First-principles data

Crystal	Space group	Method	Result
tetragonal La$_2$Ir$_4$SnGe$_3$ (lanthanum iridium tin germanide)	P$\bar{4}$m2, tetragonal	r2SCAN	electron occupation of the 5s subshell per tin atom 1.3; occupied Sn 5s band centre relative to E$_F$ -8.18 eV; electron occupation of the 5p subshell per tin atom 2.5; occupied Sn 5p band centre relative to E$_F$ -3.90 eV; electron occupation of the 4s subshell per germanium atom 1.4; occupied Ge 4s band centre relative to E$_F$ -9.38 eV
monoclinic Cu$_2$Au$_6$Al intermetallic	C2/m, monoclinic	r2SCAN	electron occupation of the 3d subshell per copper atom 9.8; occupied Cu 3d band centre relative to E$_F$ -2.56 eV; electron occupation of the 5d subshell per gold atom 9.7; occupied Au 5d band centre relative to E$_F$ -4.90 eV; electron occupation of the 3p subshell per aluminum atom 2.6; occupied Al 3p band centre relative to E$_F$ -4.60 eV
orthorhombic Sr$_2$Au$_5$Ge$_3$ (strontium gold germanide)	Ibam, orthorhombic	r2SCAN	electron occupation of the 5d subshell per gold atom 9.7; occupied Au 5d band centre relative to E$_F$ -4.88 eV; electron occupation of the 4s subshell per germanium atom 1.7; occupied Ge 4s band centre relative to E$_F$ -8.66 eV; electron occupation of the 4p subshell per germanium atom 3.3; occupied Ge 4p band centre relative to E$_F$ -3.30 eV
monoclinic Sr$_2$Zn intermetallic	C2/m, monoclinic	r2SCAN	electron occupation of the 3d subshell per zinc atom 10; occupied Zn 3d band centre relative to E$_F$ -7.28 eV
triclinic C$_7$H$_8$N$_2$O$_8$	P$\bar{1}$, triclinic	r²SCAN+rVV10	electron occupation of the 2p subshell per carbon atom 2.1; centroid of the occupied C 2p PDOS (E$_{VBM}$ = 0) -5.43 eV; electron occupation of the 1s subshell per hydrogen atom 0.4; centroid of the occupied H 1s PDOS (E$_{VBM}$ = 0) -6.86 eV; electron occupation of the 2p subshell per oxygen atom 4.7; centroid of the occupied O 2p PDOS (E$_{VBM}$ = 0) -3.49 eV
monoclinic MgTa$_2$Rh$_3$Sb$_3$ (magnesium tantalum rhodium antimonide)	Cc, monoclinic	r2SCAN	electron occupation of the 5p subshell per antimony atom 3.7; centroid of the occupied Sb 5p PDOS (E$_{VBM}$ = 0) -3.56 eV
Ba6AuN3	P21/m	r²SCAN+rVV10	electron occupation of the 5p subshell per barium atom 5.9; occupied Ba 5p band centre relative to E$_F$ -13.78 eV; electron occupation of the 5d subshell per gold atom 9.9; occupied Au 5d band centre relative to E$_F$ -4.86 eV; electron occupation of the 2p subshell per nitrogen atom 4.7; occupied N 2p band centre relative to E$_F$ -1.89 eV
Cu4Au4Sn	I4/m	r2SCAN	electron occupation of the 5p subshell per tin atom 2.9; occupied Sn 5p band centre relative to E$_F$ -4.01 eV
tetragonal KN3	I4/mcm	r2SCAN	electron occupation of the 3p subshell per potassium atom 6.0; centroid of the occupied K 3p PDOS (E$_{VBM}$ = 0) -12.35 eV; electron occupation of the 2p subshell per nitrogen atom 3.3; centroid of the occupied N 2p PDOS (E$_{VBM}$ = 0) -4.07 eV
tetragonal BaPt$_2$P$_2$ (barium platinum phosphide)	P4/nmm, tetragonal	r2SCAN	electron occupation of the 5p subshell per barium atom 6.0; occupied Ba 5p band centre relative to E$_F$ -13.53 eV; electron occupation of the 5d subshell per platinum atom 8.9; occupied Pt 5d band centre relative to E$_F$ -4.06 eV; electron occupation of the 3p subshell per phosphorus atom 3.8; occupied P 3p band centre relative to E$_F$ -4.35 eV
EuAgW2O8	C2/m	r2SCAN	electron occupation of the 4d subshell per silver atom 9.9; centroid of the occupied Ag 4d PDOS (E$_{VBM}$ = 0) -1.14 eV; electron occupation of the 5d subshell per europium atom 1.1; centroid of the occupied Eu 5d PDOS (E$_{VBM}$ = 0) -3.73 eV; electron occupation of the 4f subshell per europium atom 6.2; centroid of the occupied Eu 4f PDOS (E$_{VBM}$ = 0) -1.19 eV
SnGeO3	R-3	r2SCAN	electron occupation of the 4p subshell per germanium atom 1.0; centroid of the occupied Ge 4p PDOS (E$_{VBM}$ = 0) -5.85 eV; electron occupation of the 2p subshell per oxygen atom 5.0; centroid of the occupied O 2p PDOS (E$_{VBM}$ = 0) -4.27 eV
BaCu2GeSe4	P3121	r²SCAN+rVV10	electron occupation of the 4p subshell per germanium atom 2.2; electron occupation of the 4p subshell per selenium atom 4.8; centroid of the occupied Se 4p PDOS (E$_{VBM}$ = 0) -3.32 eV
C10H14Cl2MnN2O2	P-1	r²SCAN+rVV10	electron occupation of the 2p subshell per nitrogen atom 3.2; centroid of the occupied N 2p PDOS (E$_{VBM}$ = 0) -4.97 eV; electron occupation of the 1s subshell per hydrogen atom 0.6; centroid of the occupied H 1s PDOS (E$_{VBM}$ = 0) -7.16 eV; electron occupation of the 3d subshell per manganese atom 5.2; centroid of the occupied Mn 3d PDOS (E$_{VBM}$ = 0) -2.03 eV
trigonal PtAu$_2$Bi$_6$ intermetallic	P$\bar{3}$1m, trigonal	r²SCAN+rVV10	electron occupation of the 5d subshell per platinum atom 9.0; occupied Pt 5d band centre relative to E$_F$ -3.34 eV; electron occupation of the 5d subshell per gold atom 9.6; occupied Au 5d band centre relative to E$_F$ -5.16 eV; electron occupation of the 6s subshell per bismuth atom 1.9; occupied Bi 6s band centre relative to E$_F$ -11.00 eV
trigonal ZnAm$_6$Si$_2$S$_{14}$	P3, trigonal	r2SCAN	electron occupation of the 3d subshell per zinc atom 10; occupied Zn 3d band centre relative to E$_F$ -6.70 eV; electron occupation of the 6d subshell per americium atom 1.9; electron occupation of the 5f subshell per americium atom 6.4; occupied Am 5f band centre relative to E$_F$ -0.80 eV; electron occupation of the 3p subshell per silicon atom 2.1
Ba2Au6AlGe	Immm	r2SCAN	electron occupation of the 4s subshell per germanium atom 1.6; occupied Ge 4s band centre relative to E$_F$ -9.35 eV; electron occupation of the 4p subshell per germanium atom 3.4; occupied Ge 4p band centre relative to E$_F$ -3.84 eV
monoclinic C$_{10}$H$_8$Cl$_2$N$_2$O$_2$	Cc, monoclinic	r²SCAN+rVV10	electron occupation of the 2p subshell per carbon atom 2.6; centroid of the occupied C 2p PDOS (E$_{VBM}$ = 0) -5.00 eV; electron occupation of the 1s subshell per hydrogen atom 0.6; centroid of the occupied H 1s PDOS (E$_{VBM}$ = 0) -5.86 eV; electron occupation of the 2p subshell per oxygen atom 4.7; centroid of the occupied O 2p PDOS (E$_{VBM}$ = 0) -2.49 eV
BaIrIn6	P4/mmm	r2SCAN	electron occupation of the 5p subshell per indium atom 2.1; occupied In 5p band centre relative to E$_F$ -3.03 eV
orthorhombic Ti$_3$Rh$_2$Pt intermetallic	Cmmm, orthorhombic	r2SCAN	electron occupation of the 3d subshell per titanium atom 2.8; occupied Ti 3d band centre relative to E$_F$ -2.26 eV; electron occupation of the 4d subshell per rhodium atom 8.3; occupied Rh 4d band centre relative to E$_F$ -3.15 eV; electron occupation of the 5d subshell per platinum atom 8.9; occupied Pt 5d band centre relative to E$_F$ -4.31 eV
rhombohedral Yb$_3$ScO$_6$ (ytterbium scandium oxide)	R$\bar{3}$, rhombohedral	r2SCAN	electron occupation of the 5d subshell per ytterbium atom 1.2; centroid of the occupied Yb 5d PDOS (E$_{VBM}$ = 0) -3.01 eV; electron occupation of the 4f subshell per ytterbium atom 13; centroid of the occupied Yb 4f PDOS (E$_{VBM}$ = 0) -1.45 eV; electron occupation of the 3d subshell per scandium atom 1.2; centroid of the occupied Sc 3d PDOS (E$_{VBM}$ = 0) -2.98 eV
tetragonal Mg$_2$AgSn intermetallic	P4/mmm, tetragonal	r2SCAN	electron occupation of the 4d subshell per silver atom 9.9; occupied Ag 4d band centre relative to E$_F$ -5.47 eV; electron occupation of the 5s subshell per tin atom 1.8; occupied Sn 5s band centre relative to E$_F$ -7.20 eV; electron occupation of the 5p subshell per tin atom 3.4; occupied Sn 5p band centre relative to E$_F$ -3.11 eV
monoclinic SrMgCd$_2$F$_8$ (strontium magnesium cadmium fluoride)	P2/m, monoclinic	r2SCAN	electron occupation of the 4d subshell per cadmium atom 10; centroid of the occupied Cd 4d PDOS (E$_{VBM}$ = 0) -4.66 eV; electron occupation of the 2p subshell per fluorine atom 5.8; centroid of the occupied F 2p PDOS (E$_{VBM}$ = 0) -1.53 eV
tetragonal Ba$_2$CaPd$_4$Sn$_3$ intermetallic	P$\bar{4}$m2, tetragonal	r2SCAN	electron occupation of the 5p subshell per tin atom 3.2; occupied Sn 5p band centre relative to E$_F$ -2.33 eV